crystal; system; functional; remark; energy of the molecular precursor state relative to the gas-phase molecule plus the empty glass [eV]
a-Si:H with 10 at.% H (H₁₂Si₁₀₈ model); reaction Si-H + NH3 → Si-NH2 + H2 of one molecule with one Si-H bond, single Si–H bond (1.5 Å) chosen for a low TS energy, attacked Si with neighbours H at 1.50, Si at 2.35, Si at 2.36, Si at 2.38 Å, leaving H with 1 Si neighbours; PBE0-D3(BJ) on r2SCAN+rVV10 geometries; "not checked against measurements; a learned potential made the glass; other bonds change too; some cells of the glass have a lower form"; -1.35
amorphous GeSe; reaction Ge-Ge + HCl → Ge-Cl + H-Ge of one molecule with one Ge-Ge bond, at one 2.52 Å bond picked as typical, with the attacked Ge bonded to 4 Ge, and the leaving Ge to 2 Se and 2 Ge at angles of 85°, 114° and 120° to the bond; rev-vdW-DF2 on r2SCAN+rVV10 geometries; "not checked against measurements; a learned potential made the glass"; 0.59
glassy WO₃; reaction W-O + HBr → W-Br + H-O of one molecule with one W-O bond, at one 1.7 Å bond picked for a low transition state, with the attacked W bonded to 5 O, and the leaving O to 1 W; PBE0-D3(BJ) on r2SCAN+rVV10 geometries; "not checked against measurements; a learned potential made the glass; its cells are open ones, with large voids; the search is unsure in glasses with a metal"; -0.44
OSG network (SiCOH) of composition Si₃₀C₁₀O₅₅H₃₀ with a third as many CH3 groups as silicon atoms; reaction Si-O + HBr → Si-Br + H-O of one molecule with one Si-O bond, single typical site: bond length 1.62 Å, Si under attack with 4 O neighbors, departing O with 2 Si neighbors and a bond angle of 137°; rev-vdW-DF2 on r2SCAN+rVV10 geometries; "not checked against measurements; the glass is a bond-switching model"; 0.08
amorphous SrTiO3; reaction Ti-O + NH3 → Ti-NH2 + H-O of one molecule with one Ti-O bond, at one 1.77 Å bond picked for a low transition state, with the attacked Ti bonded to 5 O, and the leaving O to 1 Ti and 3 Sr at angles of 91°, 100° and 147° to the bond; PBE0-D3(BJ) on r2SCAN+rVV10 geometries; "not checked against measurements; a learned potential made the glass; other bonds change too; the search is unsure in glasses with a metal"; 0.05
glassy As₂Se₃; reaction As-Se + HF → As-F + H-Se of one molecule with one As-Se bond, one bond selected for low E_product, r = 2.43 Å, θ(As–Se–As) = 88°, nearest neighbors of attacked As: 3 Se, of leaving Se: 2 As; rev-vdW-DF2 on r2SCAN+rVV10 geometries; "not checked against measurements; a learned potential made the glass"; -0.40
borosilicate glass with four B to 15 Si (modelled as Si30B8O72); reaction Si-O + H2 → Si-H + H-O of one molecule with one Si-O bond, at one 1.63 Å bond picked as typical, with the attacked Si bonded to 4 O, and the leaving O to 2 Si at an angle of 124° to the bond; PBE0-D3(BJ) on r2SCAN+rVV10 geometries; "not checked against measurements; the glass is a bond-switching model"; -0.13
glassy Hf₂Si₂O₅N₂; reaction Hf-O + H2 → Hf-H + H-O of one molecule with one Hf-O bond, at one representative 2.33 Å Hf–O bond, attacked Hf coordinated by 5 O and 2 N, leaving O by 1 Si and 2 Hf at 87° and 108° to that bond; r2SCAN on r2SCAN+rVV10 geometries; "not checked against measurements; a learned potential made the glass; the search is unsure in glasses with a metal"; 0.44
FSG dielectric (SiOF) with [F] = 7 at.% (Si₃₆F₈O₆₈); reaction Si-F + H2S → Si-SH + HF of one molecule with one Si-F bond, one 1.58 Å bond chosen for a low-energy saddle point, first coordination shell 1 F + 3 O around the attacked Si and 1 Si around the leaving F; r2SCAN+rVV10; "not checked against measurements; the glass is a bond-switching model"; -0.49
a-SiOₓ (x = 1.75, Si₄₀O₇₀ model); reaction Si-Si + HCl → Si-Cl + H-Si of one molecule with one Si-Si bond, at one 2.35 Å bond selected for low transition-state energy, attacked Si coordinated by 3 O and 1 Si, leaving Si by 3 O and 1 Si, its other bonds at 102°, 103° and 132° to the breaking bond; rev-vdW-DF2 on r2SCAN+rVV10 geometries; "not checked against measurements; the glass is a bond-switching model"; -0.28
silicon-rich hydrogenated amorphous silicon nitride (SiN:H) with 13% H (modelled as Si52N56H16); reaction Si-N + HBr → Si-Br + H-N of one molecule with one Si-N bond, at one 1.74 Å bond picked for a low transition state and for a low product, with the attacked Si bonded to 2 N and 2 Si, and the leaving N to 1 H and 2 Si at angles of 113° and 138° to the bond; r2SCAN+rVV10; "not checked against measurements; the glass is a bond-switching model"; -0.33